* (110)-oriented zinc-blende BiGa surface, t$_{film}$ = 17.9 Å: DFT (PBE) work function φ 4.0 eV
* intermetallic CaIn (space group I4/mmm), neutral In on the Ca site (12-fold site), 32 atoms/cell: DFT (PBEsol) density of states N(E) averaged over approximately E$_{F}$ ± 0.4 eV 0.481 states/eV per atom
* Ni6Ge2P (space group P-62m), (10-10) surface, 21.2 Å film: DFT (r2SCAN) (remark: doubtful: it includes the strain energy of another functional's geometry) surface energy σ 1.7 J/m²
* Y$_{2}$Se$_{3}$ (yttrium selenide), sheet: HSE06@PBE computed maximum bandgap in the neighbourhood of the Fermi energy 3.123 eV, computed HOMO-LUMO energy gap ΔE$_{HL}$ 3.123 eV
* SSeSi (space group P3m1), sheet, layer number N = 1: PBE+D3(BJ) energy of cleavage 0.4 J/m²
* L12 TiZn3 (space group Pm-3m): DFT (PBEsol) (remark: doubtful: the average over energy may be far from the value at the Fermi level itself, and can even change the other way) density of states N(E) averaged over approximately E$_{F}$ ± 0.4 eV 0.700 states/eV per atom
* B$_{3}$LiMg$_{4}$N$_{6}$ (space group Im$\bar{3}$m): DFT (PBEsol) maximum zone-centre phonon frequency ω$_{max}$ of the modelled cell 1858 cm-1, Voigt-Reuss-Hill Poisson ratio ν$_{VRH}$ 0.286, longitudinal wave speed c$_{L}$ in a polycrystal 8.416 km s⁻¹, shear sound speed (polycrystalline) 4.605 km s⁻¹, Debye temperature Θ$_{D}$ from the average sound velocity 701.6 K
* CdSe, (10-10) film, about 11 Å thick, with Te for the outermost Se: DFT (PBEsol) EA 4.3 eV